At the r2SCAN+rVV10 with HSE06 band edges level, P42/mnm GeO2(110) covered by Im-3m Fe(110), fit 2 (remark: this method failed a lab check: a barrier's change between two metals on one substrate) shows an n-type SBH of 0.519 eV and a p-type SBH of 3.23 eV.
According to r2SCAN with HSE06 band edges, Pt2Ge on BeTe(001) (remark: this method failed a lab check: a barrier's change between two contacts on one III–V crystal; this method failed a lab check: a barrier's change between two nitrides or other such compounds on Si or Ge) has an n-type SBH of 1.97 eV and a p-type SBH of 0.443 eV.
According to r2SCAN+rVV10 with HSE06 band edges, Fm-3m KF(100) covered by Im-3m Na(100) (remark: this method failed a lab check: a barrier's change between two metals on one substrate) has an n-type SBH of 1.11 eV and a p-type SBH of 7.29 eV.
At the r2SCAN with hybrid band edges level, a-Al0.5La0.5O0.91N0.39 in contact with GaN (remark: a learned potential made the glass; this method failed a lab check: barrier for electrons) shows a conduction band step from GaN to Al0.5La0.5O0.91N0.39 of 1.50 eV.
At the r2SCAN+rVV10 with HSE06 band edges level, Pm-3m TmAu(100) on R3c ZnSnO3(11-20) (remark: this method failed a lab check: a barrier's change between two metals on one substrate; 4f levels left out) shows an n-type SBH of -0.669 eV and a p-type SBH of 3.81 eV.
According to r2SCAN with HSE06 band edges, the GaP(110)/Ti3SiC2 interface (remark: this method failed a lab check: a barrier's change between two contacts on one III–V crystal; this method failed a lab check: a barrier's change between two nitrides or other such compounds on Si or Ge) has an n-type SBH of 0.948 eV and a p-type SBH of 1.29 eV.
According to r2SCAN+rVV10 with HSE06 band edges, I41/amd ZrSiO4(110) covered by Im-3m Mo(110) (remark: this method failed a lab check: a barrier's change between two metals on one substrate) has an n-type SBH of 1.82 eV and a p-type SBH of 4.67 eV.
At the r2SCAN+rVV10 with HSE06 band edges level, Pnma YAlO3(110) covered by P4/mmm MnIr(101), fit 3 (remark: this method failed a lab check: a barrier's change between two metals on one substrate) shows an n-type SBH of 3.14 eV and a p-type SBH of 4.22 eV.
According to r2SCAN+rVV10 with HSE06 band edges, R-3c Ga2O3(01-12) covered by Pnma NiSi(001) (remark: this method failed a lab check: a barrier's change between two metals on one substrate) has an n-type SBH of 0.896 eV and a p-type SBH of 3.74 eV.
According to r2SCAN+rVV10 with HSE06 band edges, R-3m Sb(0001) on F-43m ZnS(111)A, fit 2 (remark: this method failed a lab check: a barrier's change between two metals on one substrate) has an n-type SBH of 2.09 eV and a p-type SBH of 1.31 eV.
According to r2SCAN+rVV10 with HSE06 band edges, the SnO2(100)/Rh(001) interface has an n-type SBH of 0.146 eV.
At the r2SCAN+rVV10 with HSE06 band edges level, Pm-3m BaZrO3(100) covered by P41212 Ti5Si4(001) (remark: this method failed a lab check: a barrier's change between two metals on one substrate) shows an n-type SBH of 0.954 eV and a p-type SBH of 3.73 eV.